DFT results

Crystal  System  Method  Remark  Surface excess stress per side of the slab, parallel to the 5.01 Å cell axis (negative if compressive) [N/m]  Excess stress per surface transverse to the 5.01 Å cell edge (positive values tensile) [N/m]  Absolute off-diagonal in-plane component of the excess stress tensor per face, with one axis along the 5.01 Å cell edge [N/m]
isolated slab with 6 metal-atom layers built from bulk ferroelectric Pca21 HfO2 in the (001) orientation  bulk polarization along c, 1×2 supercell, OH⁻ on the positive termination and H⁺ on the negative one, each at a coverage of 1 per 52 Å² cell  r2SCAN+rVV10  not checked against measurements; includes the effect of the field from its faces' net charge  -1.41  1.45  0.36